Simulation summary

| Crystal | Case | Theory | Remark | Energy released per atom when isolated adatoms aggregate into the cluster (positive if exothermic) [eV] | Energy per atom above the bulk-metal reference [eV] | Cohesive energy per atom of the adsorbed cluster, including its bonding to the surface, vs. free atoms (positive = bound) [eV] | Dissociation energy into adsorbed 4-atom and 2-atom clusters [eV] | Dissociation energy into adsorbed 3-atom and 3-atom clusters [eV] |
|---|---|---|---|---|---|---|---|---|
| Al_6 cluster on the clean TiN(100) surface | lowest-energy structure found, unreacted with the surface | RPBE | the same calculation in r2SCAN+rVV10 missed its lab check | 0.62 | 0.44 | 2.72 | 0.54 | 1.02 |